According to DFT (r2SCAN), LiPdSb (P63/mmc) has a formation enthalpy of -0.58 eV/atom.
According to DFT (r2SCAN), the (10-10) surface of Hf2AuC (P63/mmc) has an E<sub>surf</sub> of 1.69 J m-2.
According to DFT (r2SCAN), trigonal Bi<sub>2</sub>CaLi<sub>2</sub> (No. 164) has a magnetic moment per atom of 0.00 μ_B/atom.
According to DFT (PBEsol), tetragonal Re<sub>4</sub>VTa<sub>5</sub>(110) surface (No. 123) has an E<sub>surf</sub> of 3.27 J m-2.
According to DFT (r2SCAN), hexagonal Mn<sub>2</sub>Ge (No. 194) has a formation enthalpy of -0.15 eV/atom.
At the DFT (r2SCAN) level, CaLuHf2N4 (R-3m) shows a calculated density of 10.33 g/cm^3, a ΔE vs. competing phases of -14 meV atom⁻¹, a cohesion energy of 6.72 eV/atom and a DOS at E<sub>F</sub> of 0.15 per eV per atom.
According to DFT (r2SCAN), Sn2S (Imma) has a rigidity modulus of 13 GPa and a Young's modulus of 33 GPa.
At the DFT (r2SCAN) level, hexagonal Mn<sub>3</sub>V<sub>2</sub>Ge<sub>3</sub> (No. 193) shows a calculated bandgap of 0.00 eV.
According to r2SCAN+rVV10, from the optical spectrum, Mg2PdAgGeSb (I212121) has an ω<sub>p</sub>,intra of 4.87 eV.
According to DFT (r2SCAN), tetragonal tantalum (No. 136) has a superconducting gap variation over the Fermi surface (r2SCAN) of 28 %, a ξ<sub>clean</sub> (r²SCAN) of 51 nm, a clean-limit London penetration depth (r2SCAN) of 136 nm, an electron–phonon coupling constant times mean square phonon energy of 128 meV² and an ω<sub>log</sub> (r2SCAN) of 11.9 meV.
According to DFT (PBEsol), orthorhombic Pa<sub>3</sub>ThC<sub>4</sub> (No. 65) has a rigidity modulus of 82 GPa and a Young's modulus of 212 GPa.
According to r2SCAN+rVV10, orthorhombic AuCuSc(130) surface (No. 63) has a work function φ of 3.90 eV.
According to r2SCAN+rVV10, CuCo2P2N5 (Cmc21) has a magnetic moment per atom of 0.00 μ_B/atom.
At the r2SCAN+rVV10 level, the (551) surface of Tl2SiF6 (Fm-3m) shows an E<sub>surf</sub> of 0.24 J m-2.
According to DFT (PBEsol), cubic ReWTi<sub>2</sub> (No. 225) has a cell volume per atom of 15.0 Å^3/atom.
According to r2SCAN+rVV10, C15 Laves phase Pd<sub>2</sub>Ba (No. 227) has an incompressibility of 88 GPa.